DFT results

[LDA] MgLaCu2Al in I-4m2, (100) surface, 6.2 Å film: work function φ = 3.66 eV
[r²SCAN+D3(BJ)-ATM] trigonal HfTiSnS6 in P3m1, neutral V_S center (site 1 of 6), supercell size: 36 atoms, reference: pure elements: E_form = 2.39 eV
[r²SCAN+SOC] tetragonal Pd5AuAs in P4/mmm, Pt_Pd center (11-fold site), 1 of 20 replaced: density of states within about 0.4 eV of the Fermi energy = 0.506 states/eV per atom
[HSE06+D3(BJ)] BaV2F12 in P1, sheet, 2 layers: computed minimum direct band gap = 4.977 eV
[r²SCAN0] TiGeTe4 in Cmc21, Se substituting for Te (site 4 of 4), 1 in 24: computed largest eigenvalue gap in the neighborhood of the Fermi level = 1.647 eV, computed E_gap (HOMO-LUMO) = 1.647 eV
[PBEsol] Cs3ReO5 in Cmcm, N substituting for O (site 3 of 3), 1 in 20: net spin magnetization integrated over the cell = 1 μ_B, maximum site-projected spin moment = 0.605 μ_B
[r²SCAN] tetragonal TiRuAgAl in I-4m2, neutral Ag_Ti center, supercell size: 36 atoms, reference: pure elements: E_form = 0.61 eV
[PBEsol] monoclinic yttrium monocarbide (YC) in C2/m, (010) facet, film thickness 3.5 Å: density of states within about 0.2 eV of the Fermi energy = 0.828 states/eV per atom
[r²SCAN] tetragonal Fe5Co3 in P4/mmm: cell length a = 5.683 Å, lattice parameter c = 2.826 Å
[PBEsol+D3(BJ)] triclinic Rb4In2S5 in P-1: computed largest eigenvalue gap in the neighborhood of the Fermi level = 2.126 eV, computed E_gap (HOMO-LUMO) = 2.126 eV
[BEEF-vdW] tetragonal LaBiO2Te in I4mm (remark: doubtful: it includes the strain energy of another functional's geometry): formation energy per atom = -1.98 eV per atom
[HISS] FeZn in P4/mmm, (101) surface, 10.5 Å film (remark: doubtful: the cells may be in different spin or electronic states, so their differences needn't come from the stated change): magnetization M = 1.50 μB per atom
[LDA] Ga6Te5Se, Ge_Ga center (site 2 of 6) in a sheet, 1 of 18 replaced (remark: doubtful): work function φ = 4.30 eV
[HSEsol] w-BN in P63mc, As substituting for B, 1 in 36 (remark: doubtful: this method may have relaxed the cell to another structure than the given one): computed largest eigenvalue gap in the neighborhood of the Fermi level = 3.788 eV, computed E_gap (HOMO-LUMO) = 3.788 eV; vs experimental value: undoped BN (hexagonal (h-BN), P63/mmc): band gap 5.8 eV (reflection)
[EAM (force field)] orthorhombic Ta5W6Mo in Immm: lowest optical-branch frequency at the BZ center (negative for an imaginary mode) = 86.80 cm⁻¹
[PBEsol] RuCo2PtSi2 in P4mm: cell volume per atom = 11.8 A^3/atom